When monoclinic Zn2Cu5CdAu8 (Cm) (two widely spaced dopants) is calculated with DFT-HSE06, the density of states within about 0.4 eV of the Fermi energy is 0.229 states/eV per atom. When a (100)-oriented slab of Ir2SrSi2 (roughly 8 angstroms thick, using the ordered phase's crystallographic axes, outermost iridium atoms replaced by ruthenium) is calculated with DFT-r2SCAN, the calculated bandgap is 0.0 eV. We ran optB88-vdW on monoclinic Zn3Cd4SeS6 (C2) (closely spaced impurity pair) (remark: doubtful: it includes the strain energy of another functional's geometry) and found that its binding energy Eb of the defect pair (negative for attraction) is -0.014 eV. When tetragonal AlPd2Zr2Sb(110) surface (I-42d) (11.0 Å thin film) is calculated with DFT-PBEsol, the surface energy γ is 1.9 J/m². When Pd3Au3InSb (Pm) is calculated with MACE-MPA-0 (machine-learned potential), the polycrystalline transverse sound velocity is 1.173 km s⁻¹ and the Debye characteristic temperature from elastic data is 151.4 K. We ran PET-MAD-S 1.6 (machine-learned potential) on tetragonal Ga2AgRh2(100) surface (P4/mbm) (3.5 Å thin film) and found that its surface energy γ is 1.7 J/m². We ran DFT-r2SCAN on a P substitutional on O (site 3 of 5) in orthorhombic TiBaO3 (C2221) (1 of 18 replaced) and found that its a is 5.875 angstrom, its cell length b is 9.959 angstrom, its unit-cell parameter c is 14.41 angstrom, its doped-site bond distance d_avg, averaged over the 2 nearest neighbours is 2.482 angstrom and its relative change in volume per atom is 5.468 %. We ran DFT-PBEsol on orthorhombic In2CuCa(010) surface (Cmcm) (16.0 Å thin film) and found that its E_vac − EF is 3.0 eV.